Computed values

Calculations on the etch step (*Ge)2(*GeH)Ge(OH) + H2O(g) + H2O(g) → (*Ge)(*GeH)Ge(OH)2 + *GeH + H2O(g) (H2O breaking the Ge-Ge back bond, with a second H2O as the proton's relay) on Ge(100)-2×1 with each dimer capped by one OH and one H and all OH aligned along one side of the row (at the Ge that starts bonded to O at 1.80, Ge at 2.44, Ge at 2.45 and Ge at 2.52 Å, whose 2.45 Å bond breaks, 1.28 nm² cell) with HSE06-D3(BJ)//r2SCAN+rVV10 (remark: its k-points omit Γ, so the gap may be too wide) yield a theoretical band gap of the thin slab before the reaction step, including surface states of 1.77 eV, a slab HOMO energy vs. vacuum before the reaction step of -5.31 eV, an energy of the lowest unoccupied state of the initial slab, referenced to vacuum of -3.54 eV, a theoretical E_g of the thin slab at the TS, surface states included of 1.66 eV, a theoretical band gap E_g of the thin slab after reaction (surface states included, any gas-phase product removed) of 1.77 eV and a highest occupied energy level of the slab relative to vacuum after the reaction step and removal of any gaseous product of -5.35 eV. With HSE06-D3(BJ)//r2SCAN+rVV10, we obtain for the reaction Zr-O-H* + SiMe3(NMe2) → Zr-O-SiMe3* + HNMe2 (next cycle's ligand exchange; following O-H* + ZrCl4 → O-ZrCl3* + HCl and then O-ZrCl3* + H2O → O-ZrCl2(OH)* + HCl and then O-ZrCl2(OH)* + H2O → O-ZrCl(OH)2* + HCl and then O-ZrCl(OH)2* + H2O → O-Zr(OH)3* + HCl; the grafted Zr is bonded to one O and one OH of the surface) on α-cristobalite SiO2(101) with 4.9 single silanols per nm² (1.63 nm² cell) a theoretical thin-slab band gap including surface states before the reaction of 7.47 eV, a slab HOMO energy vs. vacuum before reaction of -8.60 eV, an E_LUMO of the slab vs. vacuum (before the step) of -1.13 eV, a theoretical band gap of the thin slab after the reaction step (surface states included, any gas-phase product removed) of 6.53 eV, a slab HOMO energy vs. vacuum after reaction (any gas-phase product removed) of -7.70 eV and a post-reaction slab LUMO (vs. vacuum, any volatile product removed) of -1.17 eV. With HSE06-D3(BJ)//r2SCAN+rVV10, we obtain for the etch step (*N)2(*NH)SiF + HF(g) + NH3(g) → (*N)2SiF2···*NH2 + NH3(g) (HF adding across the Si-N back bond (to *NH), with NH3 as the proton's relay) on non-crystalline Si3N4 with areal densities of 4.3 fluorine atoms/nm² and 4.3 NH groups/nm² (at the Si that starts bonded to F at 1.59, N at 1.69, N at 1.80 and N at 1.84 Å, 1.16 nm² cell) (remark: one patch of a glass that a learned potential made; one site of one small amorphous model; the surface is metastable, as it has a lower form) a theoretical band gap of the thin slab before the reaction step, including surface states of 4.97 eV, a slab HOMO energy vs. vacuum before the reaction step of -6.93 eV and an energy of the lowest unoccupied state of the initial slab, referenced to vacuum of -1.96 eV. With HSE06-D3(BJ)//r2SCAN+rVV10, we obtain for the reaction O-H* + Si2Cl6 → O-Si(SiCl3)Cl2* + HCl (first ligand exchange; SiCl3 = trichlorosilyl) on Si(100)-(2×1) fully terminated by H–Si–Si–OH dimers, all oriented the same way along the row (1.18 nm² cell) (remark: its k-points omit Γ, so the gap may be too wide) a theoretical thin-slab band gap including surface states before the reaction of 1.99 eV, a slab HOMO energy vs. vacuum before reaction of -5.25 eV, an E_LUMO of the slab vs. vacuum (before the step) of -3.26 eV, a theoretical thin-slab E_g at the TS including surface states of 1.99 eV, a theoretical band gap of the thin slab after the reaction step (surface states included, any gas-phase product removed) of 1.99 eV and a slab HOMO energy vs. vacuum after reaction (any gas-phase product removed) of -5.48 eV.